{"compound": "a-SiZnAlOx (Si:Zn:Al = 63:25:12)", "method": "r2SCAN+rVV10", "remark": "a learned potential made the glass", "specific heat capacity in the harmonic approximation at 500 K [J/g·K]": 0.845, "specific heat capacity in the harmonic approximation at 600 K [J/g·K]": 0.894}
{"compound": "a-HfLaTaOx (Hf:La:Ta = 63:32:5)", "method": "r2SCAN+rVV10", "remark": "a learned potential made the glass", "volumetric mass density [g/cm^3]": 8.176, "elastic modulus [GPa]": 111.529, "average coordination number of the cations": 6.452, "mean bond length [Å]": 2.231, "energy of formation ΔE_f [eV per atom]": -3.724}
{"compound": "amorphous Ni–Zr–Si alloy (58 at.% Ni, 35 at.% Zr and 7 at.% Si)", "method": "r²SCAN", "remark": "a learned potential made the glass; this method failed its lab check", "thermal conductivity κ at 600 K [W/mK]": 9.07}
{"compound": "a-SiBGeSrOx (Si:B:Ge:Sr = 52:28:12:8)", "method": "r2SCAN+rVV10", "remark": "a learned potential made the glass", "high-frequency dielectric constant ε_∞": 2.29, "ε_static": 4.93}
{"compound": "a-Si-Sr-Al-O-N (cation ratio Si:Sr:Al = 65:21:14, N/(N+O) = 0.4)", "method": "r2SCAN+rVV10", "remark": "a learned potential made the glass", "density d [g/cm^3]": 3.18}
{"compound": "a-Ge–Si–S (14 at.% Ge, 36 at.% Si and 50 at.% S)", "method": "r2SCAN+rVV10", "remark": "a learned potential made the glass; its conductivities tend to be high", "Cahill–Pohl κ_min at 300 K [W/mK]": 0.51, "high-temperature minimum thermal conductivity (Cahill model) [W/mK]": 0.53, "longitudinal sound velocity v_l [km s⁻¹]": 3.82, "transverse sound velocity [km s⁻¹]": 2.18}
{"compound": "a-SrTiO (atomic ratio Sr:Ti:O = 20:20:60)", "system": "F substitutional on O (FO), mean across sites", "method": "HSE", "remark": "this method missed its lab check; a learned potential made the glass", "vertical CTL (0 → +1) vs. VBM [eV]": 2.50, "vertical charge transition level below the CBM, charge 0 to +1 [eV]": 2.31}
{"compound": "a-Hf-Si-Al-O-N (cation ratio Hf:Si:Al = 76:17:7, N/(N+O) = 0.5)", "method": "r2SCAN+rVV10", "remark": "a learned potential made the glass", "specific heat capacity in the harmonic approximation at 500 K [J/g·K]": 0.335, "specific heat capacity in the harmonic approximation at 600 K [J/g·K]": 0.349}